Calculated properties

Calculations on magnesium boronitride (Mg3BN3) (P4/mmm) (+1.5% biaxial strain in the (100) plane) with HSE06 hybrid DFT yield a length of lattice vector c of 7.977 Å, a mass density of 2.735 g/cm^3, an avg. NN distance r_NN of 1.763 Å, a shortest Mg–X distance (X in the first shell) of 2.042 Å, a maximum first-shell bond length around magnesium of 2.270 Å and a strain perpendicular to the (100) plane of -0.334 %. In the lab, Mg3BN3 (tetragonal, high-pressure phase) shows a density of 2.8 g/cm³ (calculated from lattice parameters).
With r2SCAN+rVV10, we obtain for Hf3Ti2Se7Te3 (P3m1) a N(E) within ~0.4 eV of E_F of 0.301 states/eV per atom.
Calculations on ordered In0.75Al0.25Sb (Amm2) with HSE06 hybrid DFT yield a total-energy difference E − E(ordered I-42m) of 7.881 meV atom⁻¹.
Calculations on CdSiN2 (I-42d) (+2.4% biaxial strain in the (001) plane) with GLLB-SC yield a hole effective mass (harmonic mean over directions) of 1.419 m_0.
With r2SCAN+D3(BJ), we obtain for BiSH (P3m1) (on the lattice of BiSF) an avg. NN distance r_NN of 2.504 Å and an average distance from the H site to its 3 nearest neighbors of 2.374 Å.
Calculations on titanium triselenide (TiSe3) (Cmcm) (+2.4% biaxial strain in the (010) plane, other dimensions held) with r2SCAN+D3(BJ) yield a computed direct band gap of 0.237 eV.
Calculations on Zn3Pt2Ga4 intermetallic (C2/m) with PET-OMat-S (machine-learned potential) yield an atomic volume of 16.6 Å³ per atom.
Calculations on nickel phosphide (Ni3P2) (P-4m2) (+1% uniaxial strain along [100]) with DFT-LDA yield a N(E) within ~0.2 eV of E_F of 0.741 states/eV per atom.
Calculations on Ta2Nb2Ni5 (Immm) with DFT (PBEsol) yield a computed VBM–CBM gap of 0.00 eV.
With AM05, we obtain for RuPtCuAl intermetallic (F-43m) a mean Fermi velocity ⟨v_F⟩ of 2.399 10⁵ m/s.
With r2SCAN meta-GGA, we obtain for Mn2IrCo2PdGa2 (P-4m2) (+2.4% biaxial strain in the (001) plane, other dimensions held) (remark: doubtful) a strain-induced change in total energy of 16.41 meV atom⁻¹.
With r2SCAN meta-GGA, we obtain for silver chromium tin sulfide (Ag2Cr2SnS6) (C2) an atomic volume of 22.3 Å³ per atom.
Calculations on carbon bisulfide (CS2) (P42/mnm) with rVV10 yield an atomic volume of 25.8 Å³ per atom.
Calculations on nickel tantalum chloride (NiTa2Cl12) (P-1) (-1.2% uniaxial strain along [100]) with PBEsol+DMFT yield a maximum long-time d-shell magnetic moment in the paramagnetic phase of 1.866 μ_B and a max. instantaneous d moment of 1.905 μ_B.
With HSE06 hybrid DFT, we obtain for cesium magnesium silicide (Cs2MgSi) (Cmcm) a m_e* of 0.45 m_0.
Calculations on C16H4F6P2Se2 (P-1) with r2SCAN+rVV10 (remark: doubtful: the cell isn't fully relaxed) yield a m_e* of 3.51 m_0.